Computed values

We ran r2SCAN meta-GGA on Ga2O3 (Ia-3, cubic) (P = 3 GPa) (remark: without LO-TO splitting) and found that its highest-frequency Γ mode without LO–TO splitting is 737 cm⁻¹. Measurements on Ga2O3 (β, C2/m) at ambient pressure find a highest zone-centre phonon of 766.7 cm⁻¹ (298 K, Ag(10), highest Raman-active mode).

When CdZn3Se3Te (P3m1) (+0.75% uniaxial strain along [11-20]) is calculated with Stillinger-Weber (force field) (remark: without LO-TO splitting), the highest-frequency Γ mode without LO–TO splitting is 322 cm⁻¹.

When SnSb4Te7 (P-3m1, trigonal) is calculated with r2SCAN+rVV10, the a is 4.316 Å, the c-axis lattice parameter is 24.22 Å, the theoretical density is 6.370 g cm⁻³ and the mean nearest-neighbor separation is 3.049 Å. In the lab, it shows a = 4.313, c = 23.796 Å (hexagonal, tetradymite-like layered, XRD).

We ran MACE-MPA-0 (machine-learned potential) on LaMg (Cmcm, orthorhombic) (same cell size and shape as LaIn) and found that its lowest optical phonon frequency at Γ (imaginary shown as negative) is 57.96 cm⁻¹.